Within HISS, trigonal Cd4Mg2Se5Te (#156) is found to have a mean electron effective mass of 0.16 electron masses.
Within DFT-r2SCAN, K2Ag2Cd2SeS3 (P1) is found to have a mean electron effective mass of 0.42 electron masses.
tetragonal Al2InNP2 (#119) was studied in MS2, where its mean electron effective mass equals 0.12 electron masses.
tetragonal CuLa2LiO2Se2 (#115) was studied in DFT-HSE06, where its mean electron effective mass equals 0.47 electron masses.
monoclinic ZrCaGe2O7 (#5) was studied in DFT-r2SCAN, where its mean electron effective mass equals 0.50 electron masses.
Within DFT-r2SCAN, orthorhombic ordered Sc0.6In0.2Ga0.2N (#44) (remark: doubtful) is found to have a mean electron effective mass of 0.84 electron masses.
Within r2SCAN+D3(BJ), rhombohedral CaAs2S4 (#166) is found to have a mean electron effective mass of 0.29 electron masses.
trigonal In2ScN3 (#156) was studied in DFT-r2SCAN, where its mean electron effective mass equals 0.16 electron masses.
trigonal Ag2SrS2 (#164) was studied in TASK, where its mean electron effective mass equals 0.25 electron masses.
Within MS1, trigonal ordered LiBa0.5Ca0.5P (#164) is found to have a mean electron effective mass of 0.51 electron masses.
Within DFT-PBEsol, rhombohedral LiClF6 (#148) (remark: doubtful) is found to have a mean electron effective mass of 3.48 electron masses.
Within DFT (LDA), hexagonal ZnSrOTe (#186) is found to have a mean electron effective mass of 0.17 electron masses.
Within DFT-HSE06, rhombohedral Zn5CdCaSe7 (#160) is found to have a mean electron effective mass of 0.15 electron masses.
Within DFT-PBEsol, Rb2PdF3Cl (Amm2) (remark: doubtful) is found to have a mean electron effective mass of 2.03 electron masses.
Within rVV10, monoclinic Nb2TaSe6H3 (#8) (remark: doubtful) is found to have a mean electron effective mass of 0.62 electron masses.
rhombohedral SnPb3MgTe5 (#160) was studied in mBEEF, where its mean electron effective mass equals 0.15 electron masses.